Compound & Symmetry & System & expt. & Functional & Remark & Result \\
\hline
Pb₂ZrNbO₆ & Pmm2, No. 25 & - & - & MACE-MPA-0 (machine-learned potential) & - & formation energy from the elements -2.3 eV/atom \\
Mg₃Cd₂O₅ & I4/mmm, No. 139 & (100) plane strained biaxially by +2.4%, remaining dimensions unchanged & - & PET-OMAD-S (machine-learned potential) & - & total energy per atom referenced to zero strain 12.94 meV/atom; average in-plane normal stress (+ tensile, − compressive) 7.344 GPa \\
cubic BaTiO₃ & - & ε_biax = +0.75% in the (110) plane & unstrained BaTiO3 (Pm-3m): band gap = 3.41 eV (thermal gap from high-temperature equilibrium conductivity (above 600 C), conductivity minimum vs PO2) & rSCAN & - & computed E_gap 2.1 eV \\
Cd5ZnTe6 & R3 & - & - & TPSS & - & volume per atom 35 Å³/atom \\
Li₂TaVO₆ & R3, No. 146 & - & - & revTPSS & - & computed E_gap 2.5 eV \\
HfZrN₂ & R3̄m, No. 166 & (0001) plane strained biaxially by -2.25%, remaining dimensions unchanged & - & GGA-PBEsol & - & computed E_gap 0.0 eV \\
GaBAs₂ & F4̄3m, No. 216 & - & - & MACE-MPA-0 (machine-learned potential) & - & volume per atom 19 Å³/atom \\
ZrTiN₂ & P4/mmm, No. 123 & ε_biax = -1.6% in the (001) plane & - & GGA-PBEsol & - & a-axis length 3.070 Å; lattice constant c 4.426 Å; mass per unit volume 6.653 g/cc; mean nearest-neighbour distance 2.171 Å; shortest Zr–neighbor distance in the first coordination shell 2.171 Å; distance from zirconium to the furthest atom in its first coordination sphere 2.213 Å \\
LiBiO₃ & R3̄, No. 148 & - & - & SevenNet-l3i5 (machine-learned potential) & - & C44 4.79 GPa; polycrystalline Poisson's ratio ν (Hill average) 0.379 \\
L12 FeNi₃ & Pm3̄m, No. 221 & - & ordered moment = 3 μB (for Fe, ordered alloy, approximate value, neutron scattering) & GGA-PBE & - & near-Fermi-level density of states (DOS, window half-width ≈ 0.2 eV) 0.766 states/eV per atom; mean Fermi velocity ⟨vF⟩ 3.164 10⁵ m/s; near-EF spin polarization -60.85 %; largest on-site spin moment 2.900 Bohr magnetons \\
HfCrTiN₃ & Imm2, No. 44 & - & - & r2SCAN meta-GGA & - & net spin moment 0.4 Bohr magnetons per atom \\
Sc₃InN₄ & P2₁/m, No. 11 & under uniaxial strain of +0.75% in the [100] direction & - & DFT-LDA & - & computed min. direct gap 0.801 eV \\
InGa₃N₃As & P3m1, No. 156 & - & - & GGA-PBEsol & - & volume per atom 15 Å³/atom \\
Ga₂CS & R3m, No. 160 & under uniaxial strain of +2% in the [0001] direction & - & MS2 & - & electron effective mass m* 0.33 mₑ \\
WSeO₆ & P4/mmm, No. 123 & - & - & GGA-PBE & - & volume per atom 14 Å³/atom \\
Li8HfO6 & R-3 & - & - & PET-OMAD-S (machine-learned potential) & - & volume per atom 9 Å³/atom \\
Pb₂SiO₄ & I4/mmm, No. 139 & - & - & SevenNet-l3i5 (machine-learned potential) & without LO-TO splitting & maximum zone-center phonon frequency (no LO-TO splitting) 642 cm-1 \\
Sn2Pb4C3Ge3 & P3m1 & - & - & GGA-PBEsol & - & near-Fermi-level density of states (DOS, window half-width ≈ 0.4 eV) 0.321 states/eV per atom \\
cubic K₂PtBr₆ & - & - & - & DFT-LDA & doubtful & static dielectric constant ε0 10 \\
Ba3WO6 & R-3 & +1.6% biaxial strain in the (0001) plane & - & CHGNet 0.3.0 (machine-learned potential) & - & total energy per atom referenced to zero strain 2.456 meV/atom; average in-plane normal stress (+ tensile, − compressive) 1.322 GPa \\
SnPbGe₂ & Pmm2, No. 25 & - & - & r2SCAN meta-GGA & - & volume per atom 30 Å³/atom \\
fluorite-type CoSi₂ & Fm3̄m, No. 225 & (110) plane strained biaxially by +1.6%, remaining dimensions unchanged & - & PET-MAD-S 1.6 (machine-learned potential) & without LO-TO splitting & maximum zone-center phonon frequency (no LO-TO splitting) 291 cm-1 \\
Sr₂TiFeO₆ & Fm3̄m, No. 225 & cell parameters taken from Sr₂HfFeO₆ & - & GGA-PBEsol & - & net spin moment 0.2 Bohr magnetons per atom \\
SiSn & Imm2 & - & - & GFN1-xTB (tight binding) & - & lowest optical phonon frequency at Γ (imaginary shown as negative) 43.50 cm-1 \\
ZrTi2N3 & P-3m1 & at 2.5 GPa & - & GGA-PBEsol & - & volumetric change -0.862 % \\
Cs₂ClBr & R3̄m, No. 166 & - & - & HSE06@PBE & - & computed E_gap 5.8 eV \\
Ge₅Si₉ & R3m, No. 160 & - & - & GGA-PBEsol & - & formation energy from the elements 0.0 eV/atom \\
Pb₂CaMoO₆ & Fm3̄m, No. 225 & - & - & r2SCAN meta-GGA & - & mass per unit volume 7.530 g/cc; mean nearest-neighbour distance 2.148 Å; a-axis length 8.292 Å; average of the 12 shortest interatomic distances from the Pb site 2.936 Å \\
TiMoN₂ & P3̄m1, No. 164 & ε_biax = +0.5% in the (0001) plane & - & DFT-LDA & doubtful & near-Fermi-level density of states (DOS, window half-width ≈ 0.2 eV) 0.273 states/eV per atom \\
Au₂PdIn & P3m1, No. 156 & - & - & GGA-PBEsol & - & formation energy from the elements -0.1 eV/atom \\
CdPbO₂ & P4mm, No. 99 & - & - & revPBE & doubtful & hole effective mass mh* harmonically averaged over directions 0.704 mₑ \\
HfTe2 & P-3m1 & on the lattice of PdTe2 & - & PBE+D3(BJ) & - & mean nearest-neighbour distance 2.758 Å; average of the 6 shortest interatomic distances from the Hf site 2.758 Å \\